Simulation summary

formula  symmetry  system  theory  mean outward shift of the defect site's first shell of neighbours [Å]  largest shift of a host atom [Å]
cubic GdAuCu$_4$  F-43m  neutral Au vacancy, 24-atom cell  GGA-PBEsol  0.009  0.038
tetragonal MgGa$_2$Al$_2$  I4/mmm  neutral Mg on the Al site, 45-atom cell  r2SCAN meta-GGA  0.036  0.073
orthorhombic In$_2$Al$_2$P$_3$As  Cmm2  neutral As vacancy, 32-atom cell  r2SCAN meta-GGA  -0.231  0.515
tetragonal Ti$_2$IrPtCu$_2$Al$_2$  P-4m2  neutral Cu vacancy (site 1 of 2), 32-atom cell  r2SCAN meta-GGA  -0.064  0.121
MgCd2ZnO4  P2/m  neutral O vacancy (next to 3 Cd, 1 Mg and 2 Zn), 32-atom cell  HSE06 hybrid DFT  -0.007  0.306
Y2PdGe2  P4/mbm  neutral Y vacancy, 30-atom cell  r2SCAN meta-GGA  -0.018  0.140
tetragonal Ti$_5$Al$_{11}$  P4mm  neutral Ti on the Al site (site 1 of 7), 32-atom cell  r2SCAN meta-GGA  -0.002  0.031
Nb2S8VW  Pmm2  neutral S vacancy (Vac_S) (site 3 of 4), 24-atom cell  rVV10  0.115  0.457